The reaction MoF6 → MoF5* + F* (with further changes of bonds) on bare C54-TiSi2(001) (1.57 nm² cell, gas at 10 Pa) was studied in transition-state theory on r2SCAN+rVV10 (remark: this method missed its lab check on sticking probabilities; a lower, reacted state exists; an upper limit; includes a rearrangement of the surface; no saddle was found; other bonds change too; the adsorbed molecule has a nearly broken bond; the slab has a lower form), where its log10(net TOF / s⁻¹) at 150 °C, without competing reactions equals 4.2, its log10(net TOF / s⁻¹) at 250 °C, without competing reactions equals 4.2, its log10(net TOF / s⁻¹) at 350 °C, without competing reactions equals 4.2 and its log10(net TOF / s⁻¹) at 450 °C, without competing reactions equals 4.1.